[one-shot HSE06 on r²SCAN+rVV10 orbitals and geometries] substrate-free HfO₂ film with a thickness of 3 cation layers, cut parallel to the (001) plane of the polar Pca21 crystal, polar axis: c, adsorbates: none (remark: not checked against measurements; includes the effect of the field from its faces' net charge; it may have no barrier to the lower form; only metastable): slab energy in excess of the bulk crystal divided by the total area of both surfaces = 2.276 J m-2, energy with respect to the bulk monoclinic (P21/c) phase = 1312.6 meV per cation
[HSE] N on O's site in amorphous In-Ga oxide (In:Ga = 2:1), Fermi level at the conduction band minimum, against ½N2 and ½O2 (remark: a learned potential made the glass; not checked against measurements, and a related check on crystals missed; a single hole may be bound too weakly): formation energy standard deviation among defect sites, charge 0 = 0.16 eV
[RPBE on r²SCAN geometries] midpoint of the 1/6[112̄](111) slip path in a random fcc Au₀.₉₁₇Sn₀.₀₈₃ alloy, neglecting segregation (remark: not checked against measurements): generalized stacking fault energy (GSFE) = 36.9 mJ/m²
[r²SCAN-D4//ωB97X-D3(BJ)] the gas-phase oxygen transfer WOF4 + CO → WF4 + CO2 (remark: the same calculation in ωB97M-V missed its lab check on transition metals' reaction enthalpies): enthalpy of reaction at 298 K = 157.6 kJ mol⁻¹
[r²SCAN on r²SCAN+rVV10 geometries] Mo(110) surface with a 1/2 ML (2×1) oxygen overlayer in threefold sites, O atom (in CH3O3S; bonded to S, and to 2 Mo of the surface) of reacted MeSO3H (split into CH3O3S (on Mo) and H (on O)), adsorbate coverage of 0.89 per nm² (remark: other products may be lower): O Bader charge (ground state) = -1.34 e, O Bader charge (core-hole state, incl. hole charge) = -0.81 e, screening electrons gained by the adsorbate with the core hole (Bader count, which overstates charge transfer) = 0.35
[r²SCAN+rVV10] tetragonal P42/nmc HfO₂ with Al and V substituting 6.25% and 6.25% of the cations, respectively, stress-free, Hf₂₈Al₂V₂O₆₄ SQS supercell, one configuration (remark: not checked against measurements; the tetragonal cell is distorted, and is tetragonal only on average): Hill-averaged bulk modulus = 206 GPa, shear modulus (Voigt–Reuss–Hill average) = 60 GPa
[r²SCAN+rVV10] single W adatom on Cu(100) with 0.25 ML Sn substituted into the top layer (remark: the adatom is metastable, as it's lower once it enters or rearranges the surface; the added element's arrangement is assumed): energy change on exchange with a surface atom = -2.128 eV
[r²SCAN] In-substituted SiGe (F-43m, 3.12% In occupancy on the Si site, 7.3×10²⁰ cm⁻³), periodically doped ordered alloy, neutral impurities, r2SCAN cell parameters from before doping (remark: the same calculation in HSE06 missed its lab check): change in conductivity effective mass on including SOC (pristine host, rigid-band model, same hole density) = 8 %
[r²SCAN-D4/SMD//B3LYP-D4 with no outer waters] aqueous conversion of [Ce(C3H3O4)(H2O)7]²⁺ (capped square antiprismatic, doublet, ligand bound by 2 carboxyl O, protonated at carboxyl O) to [Ce(C3H3O4)(H2O)8]²⁺ (tricapped trigonal prismatic, doublet, ligand bound by 1 carboxyl O, protonated at carboxyl O), balanced by liquid water; ligand, in any protonation state: malonate (remark: not checked against measurements; Ce's f orbital was held fixed, which can move it by several kJ/mol): standard Gibbs energy change (ΔG°, 25 °C) = 1.4 kJ mol⁻¹
[r²SCAN] N-doped 4H-SiC (P6₃mc, 1.0×10²¹ cm⁻³, 2.08% of Si sites substituted), ordered array of neutral impurities on hexagonal (h) sites, 4 nearest-neighbor C, pure host's r2SCAN lattice, local symmetry 3m, spin-orbit coupling neglected (remark: not checked against measurements; another form is close in energy, and other methods may prefer it): N-projected weight of the conduction-band edge = 1.7 %, difference in conduction band edge energy between spin channels (minority minus majority) = 0.014 eV
[HSE06 ΔSCF on r²SCAN+rVV10 geometries] hydroxylated m-ZrO₂(1̄11) at a bridging OH coverage of 4.5 nm⁻², S atom (in CH3O3S; bonded to 3 O and C) of the adsorbed product of the step OH* + MeSO3H → O3SMe* + H2O, adsorbate coverage of 0.75 per nm² (remark: not checked against measurements; the product may have lower forms): S 2p3/2 core-level shift (CLS) referenced to S with 3 O and one C as bonded neighbors in the free methanesulfonic acid molecule = -1.29 eV
[PBE0-D3(BJ)/SMD//B3LYP-D4] SiF₃-OAs(OH)₂ + HF₂⁻ reaction in water (Si–O cleavage, cluster model of arsenic-doped oxide), 3 additional explicit water molecules, 1 M etchant, associative pathway, not the lowest path found (remark: this method missed its lab check): maximum Gibbs energy rise from the reactants or any minimum to a later transition state at 25 °C = 31.9 kJ mol⁻¹
[rev-vdW-DF2] SiH₂N(CH₃)₂* → SiHN(CH₃)₂* + H* on the Si-terminated CoSi₂(111) surface: r(Si···H) of the scissile bond in the transition structure = 2.15 Å, magnitude of the TS imaginary frequency with the slab atoms held fixed = 299 cm-1, Bader charge on the adsorbate in the transition state (net) = -0.43 e, change in forward activation energy on including zero-point energy = -0.09 eV
[r²SCAN + spin-orbit coupling + Boltzmann transport with a constant mean free path] NiAs-type platinum monobismuthide, r2SCAN-relaxed structure (remark: the same calculation in r2SCAN missed its lab check): ordinary RH at 295 K (H ∥ a, low-field limit, negative if electron-like) = -1.03 ×10⁻¹⁰ m³/C, weak-field ordinary Hall constant at 295 K for a c-axis field (positive if hole-like) = -1.99 ×10⁻¹⁰ m³/C, directionally averaged low-field Hall coefficient R0 at T = 295 K = -1.35 ×10⁻¹⁰ m³/C
[r²SCAN+rVV10] polar orthorhombic (Pca21) Hf0.5Zr0.5O2 with Ca on 3.12% of the cation sites and compensating vacancies on 1.56% of the O sites, (111) film at 0% biaxial strain, one quasi-random Zr16Hf15CaO63 cell, uniform polarization reversal through the tetragonal structure (remark: not checked against measurements): energy barrier for polarization reversal = 49.5 meV per formula unit, energy offset of the reversed-polarization state from the starting state, without dopant migration = 17.5 meV per formula unit, c-axis spontaneous polarization, half the polarization change on switching = 48.8 μC/cm², Ps along the film normal = 28.4 μC/cm²
[GGA-PBEsol] Mg_Hf in a stack of (010)-oriented m-HfO₂ between (001)-oriented TiN electrodes with an O excess of 3.7 nm⁻², interface 1, m-HfO₂ side, 3.2 Å from the electrode's surface plane, site bonded to 6 O, 9.4×10¹³ /cm² (remark: one site in one model; not checked against measurements): formation energy at the electrode's Fermi level (against hcp Mg and hcp Hf) = 2.18 eV
[GGA-PBEsol] perovskite-phase SrTiO₃ with La occupying 1 of the Sr sites and Sc occupying 1 of the Ti sites in 8 formula units, one quasi-random cell, stress-free, space group R3, pseudocubic axes a ≤ b ≤ c, single domain at 0 K and fixed strain (remark: the same calculation in r2SCAN+rVV10 missed its lab check; seems to include a switch that may be irreversible; the cell is polar, so this may be a frozen ferroelectric's response; omits the quantum motion that keeps real SrTiO3 non-polar): large-signal permittivity along c over ±1 MV/cm = 228, induced polarization P_ind at E = 1 MV/cm (along c, stiffer polarity) = 6.63 μC/cm², energy-storage density W at E = 1 MV/cm (E ∥ c, stiffer polarity) = 3.02 J/cm³, field-induced polarization at 1 MV/cm along c (softer field polarity) = 33.54 μC/cm², c-axis energy storage density (ESD) at 1 MV/cm for the softer polarity = 13.82 J/cm³
[vdW-DF2] SiMe3(NHSiMe3) adsorbed on bare Co(0001), coverage 0.68 per nm², reacted: split into Si2C5H16N (on Co) and CH3 (on Co), 1 Si-C bond opened (remark: the same calculation in r2SCAN+rVV10 missed its lab check; other products may be lower): reactive chemisorption energy, gas-phase reference (negative = exothermic) = -0.19 eV
[ωB97M-V/SMD//B3LYP-D4 with no outer waters] aqueous C4H4O4²⁻, singlet; ligand, in any protonation state: succinate: HOMO energy level (E_HOMO) = -9.354 eV, LUMO energy level (E_LUMO, potentially a diffuse state) = 1.169 eV, implicit-solvent free energy of solvation = -891.3 kJ mol⁻¹, electric dipole moment with respect to the center of mass = 8.32 D
[scalar-relativistic r²SCAN] an isolated pair of neutral Sr and Zr atoms, lowest electronic state found, classical scattering by the repulsive part of the potential, Sr striking Zr at rest, by laboratory energy (remark: not checked against measurements): elastic stopping cross section at 196 eV = 492 eV Å², elastic stopping cross section at 588 eV = 916 eV Å², elastic stopping cross section at 1960 eV = 1600 eV Å², elastic stopping cross section at 5881 eV = 2490 eV Å²
[r²SCAN-D4//ωB97X-D3(BJ)] gas-phase silylation MoHCp(CO)3 + SiH4 → Mo(SiH3)Cp(CO)3 + H2 (remark: not checked against measurements; part of the path wasn't followed, so the barrier may be higher): singlet TS enthalpy relative to isolated reactants (T = 298 K) = 171.9 kJ mol⁻¹
[B3LYP-D4/C-PCM with no outer waters] [MoO₃(C₂H₄NO₂)₂]2- (solvent: water), distorted octahedral, singlet, ligand bound by 2 amine N and 1 carboxyl O; ligand, in any protonation state: glycinate: Mo–O_carboxyl bond distance = 2.211 Å, shortest bond length from Mo to the ligand's amine N = 2.334 Å, longest bond length from Mo to the ligand's amine N = 2.405 Å, shortest bond length from Mo to oxo = 1.746 Å, longest bond length from Mo to oxo = 1.751 Å
[scalar-relativistic r²SCAN] isolated neutral H–W diatomic system, best candidate found for the electronic ground state: excitation energy from the lowest to the next electron configuration found at 0.6 Å = 0.30 eV, excitation energy from the lowest to the next electron configuration found at 0.7 Å = 0.29 eV, excitation energy from the lowest to the next electron configuration found at 0.8 Å = 0.37 eV, excitation energy from the lowest to the next electron configuration found at 0.9 Å = 0.48 eV, excitation energy from the lowest to the next electron configuration found at 1 Å = 0.60 eV, excitation energy from the lowest to the next electron configuration found at 1.1 Å = 0.72 eV
[ωB97M-V/SMD//B3LYP-D4 with no outer waters] equilibrium [GaF₃(H₂O)₃](aq) + F⁻(aq) ⇌ [GaF₄(H₂O)₂]⁻(aq) + H₂O (remark: this method missed its lab check; the method's mean absolute error on like measurements is 8.1 log units): decadic logarithm of the complexation constant at 25 °C = 14.6, ΔG° of reaction at 25 °C = -83.3 kJ mol⁻¹